Calculated properties

PET-OMat-S (machine-learned potential) run on Sc4HfTiIn6 (I4/mmm, No. 139) (remark: without LO-TO splitting) finished: maximum zone-center phonon frequency (no LO-TO splitting) = 232 cm^-1
HSE06 hybrid DFT run on TiAs2 (P6_422, No. 181) (remark: without LO-TO splitting) finished: maximum zone-center phonon frequency (no LO-TO splitting) = 253 cm^-1
r2SCAN meta-GGA run on Ba4PI4Br (C2/m), +1.6% biaxial strain in the (100) plane (remark: without LO-TO splitting) finished: maximum zone-center phonon frequency (no LO-TO splitting) = 202 cm^-1
DFT (PBEsol) run on Au2Pd3In (P-6m2) (remark: without LO-TO splitting) finished: maximum zone-center phonon frequency (no LO-TO splitting) = 209 cm^-1
DFT (PBEsol) run on α′-Ag3In (Pm-3m), +1% uniaxial strain along [111], other dimensions held (remark: without LO-TO splitting) finished: maximum zone-center phonon frequency (no LO-TO splitting) = 154 cm^-1
r2SCAN meta-GGA run on Rb2NaGaI4 (P2/m, No. 10) (remark: without LO-TO splitting) finished: maximum zone-center phonon frequency (no LO-TO splitting) = 122 cm^-1
DFT (PBEsol) run on CaPd3B (P4mm, No. 99) (remark: without LO-TO splitting) finished: maximum zone-center phonon frequency (no LO-TO splitting) = 532 cm^-1
MACE-MPA-0 (machine-learned potential) run on TiNbAl (P6_3/mmc, No. 194), [11-20]–[1-100] shear strain: +2.4% (remark: without LO-TO splitting) finished: maximum zone-center phonon frequency (no LO-TO splitting) = 351 cm^-1